Computed values

According to PET-OMat-S (machine-learned potential), AuSn2Bi [R-3m] has a bulk modulus of 55 GPa.
At the SevenNet-0 (machine-learned potential) level, LaRh2CoGa4 [R-3m] shows a bulk modulus of 109 GPa.